intermetallic YMgSn (No. 139) by r2SCAN, with independent particles → imaginary refractive index k of the film at 365 nm 2.45, Re(ñ) of the film at 365 nm 2.79
SrNi4O8 (C2/m) by r2SCAN+U with the gap of HSE06, with independent particles → imaginary refractive index k of the film at 365 nm 0.18, Re(ñ) of the film at 365 nm 3.02
cobalt monoboride (No. 62) by r2SCAN, with independent particles → imaginary refractive index k of the film at 365 nm 1.88, Re(ñ) of the film at 365 nm 2.43
NbGeAs (P4/nmm) by r2SCAN, with independent particles → imaginary refractive index k of the film at 365 nm 2.85, Re(ñ) of the film at 365 nm 4.24
lanthanum iridium selenide La5IrSe4 (No. 87) by r2SCAN, with independent particles → imaginary refractive index k of the film at 365 nm 1.09, Re(ñ) of the film at 365 nm 2.76
copper nickel sulfide CuNiS2 (No. 36) by r2SCAN+rVV10, with independent particles → imaginary refractive index k of the film at 365 nm 1.41, Re(ñ) of the film at 365 nm 1.81
Sr2NiSi (Pmmn) by r2SCAN, with independent particles → imaginary refractive index k of the film at 365 nm 1.80, Re(ñ) of the film at 365 nm 2.40
intermetallic UNi2Sn2 (No. 139) by r2SCAN, with independent particles → imaginary refractive index k of the film at 365 nm 1.95, Re(ñ) of the film at 365 nm 2.87
iron nickel arsenide FeNiAs4 (No. 10) by r2SCAN, with independent particles → imaginary refractive index k of the film at 365 nm 3.09, Re(ñ) of the film at 365 nm 3.63
tristrontium tungstate (No. 14) by r2SCAN with the gap of HSE06, with independent particles → imaginary refractive index k of the film at 365 nm 0.00, Re(ñ) of the film at 365 nm 2.13
palladium gallium telluride Pd2GaTe (No. 59) by r2SCAN+rVV10, with independent particles → imaginary refractive index k of the film at 365 nm 2.33, Re(ñ) of the film at 365 nm 2.11
erbium mercury sulfide Er4HgS2 (No. 63) by r2SCAN, with independent particles → imaginary refractive index k of the film at 365 nm 1.73, Re(ñ) of the film at 365 nm 2.06
scandium ruthenium boride ScRuB4 (No. 65) by r2SCAN, with independent particles → imaginary refractive index k of the film at 365 nm 2.40, Re(ñ) of the film at 365 nm 2.94
full-Heusler Fe2MnSi by r2SCAN, with independent particles → imaginary refractive index k of the film at 365 nm 3.63, Re(ñ) of the film at 365 nm 2.87
ScTaRu2 (Fm-3m) by r2SCAN, with independent particles → imaginary refractive index k of the film at 365 nm 2.96, Re(ñ) of the film at 365 nm 3.74
intermetallic Hf4Fe2In5 (No. 10) by r2SCAN, with independent particles → imaginary refractive index k of the film at 365 nm 2.97, Re(ñ) of the film at 365 nm 2.86
Sc4AsS2 (Cmcm) by r2SCAN, with independent particles → imaginary refractive index k of the film at 365 nm 1.46, Re(ñ) of the film at 365 nm 2.26
KNi4P2 (Cmmm) by r2SCAN, with independent particles → imaginary refractive index k of the film at 365 nm 2.38, Re(ñ) of the film at 365 nm 1.39
palladium silicide Pd5Si (No. 12) by r2SCAN, with independent particles → imaginary refractive index k of the film at 365 nm 2.52, Re(ñ) of the film at 365 nm 1.73
distrontium nitride (No. 166) by r2SCAN+rVV10, with independent particles → imaginary refractive index k of the film at 365 nm 1.17, Re(ñ) of the film at 365 nm 1.83
scandium nickel boride ScNiB2 (No. 62) by r2SCAN, with independent particles → imaginary refractive index k of the film at 365 nm 2.00, Re(ñ) of the film at 365 nm 2.19
BaCu4S4 (I4/m) by r2SCAN+rVV10, with independent particles → imaginary refractive index k of the film at 365 nm 0.35, Re(ñ) of the film at 365 nm 2.72
vysotskite (palladium monosulfide) by r2SCAN with the gap of HSE06, with independent particles → imaginary refractive index k of the film at 365 nm 2.27, Re(ñ) of the film at 365 nm 3.27
beta-bismuth orthoarsenate by r2SCAN+rVV10 with the gap of HSE06, with independent particles → imaginary refractive index k of the film at 365 nm 0.00, Re(ñ) of the film at 365 nm 2.35
layered perovskite Sr2MoO4 (No. 139) by r2SCAN, with independent particles → imaginary refractive index k of the film at 365 nm 0.18, Re(ñ) of the film at 365 nm 2.17
cesium chromium vanadium oxide CsCrV2O7 (No. 13) by r2SCAN+U with the gap of HSE06, with independent particles → imaginary refractive index k of the film at 365 nm 0.10, Re(ñ) of the film at 365 nm 2.47
intermetallic Ca2Ni4In3 (No. 64) by r2SCAN, with independent particles → imaginary refractive index k of the film at 365 nm 2.37, Re(ñ) of the film at 365 nm 1.84
magnesium nickel carbide Mg2Ni4C (No. 141) by r2SCAN, with independent particles → imaginary refractive index k of the film at 365 nm 2.19, Re(ñ) of the film at 365 nm 2.15
gallium hafnium nitride Ga2Hf5N3 (No. 166) by r2SCAN, with independent particles → imaginary refractive index k of the film at 365 nm 2.69, Re(ñ) of the film at 365 nm 1.85
hafnium pentatelluride (No. 63) by r2SCAN, with independent particles → imaginary refractive index k of the film at 365 nm 1.80, Re(ñ) of the film at 365 nm 2.60
intermetallic Hf2Pd2Au (No. 139) by r2SCAN, with independent particles → imaginary refractive index k of the film at 365 nm 1.82, Re(ñ) of the film at 365 nm 3.25
calcium platinum phosphide CaPtP (No. 26) by r2SCAN+rVV10, with independent particles → imaginary refractive index k of the film at 365 nm 1.94, Re(ñ) of the film at 365 nm 2.63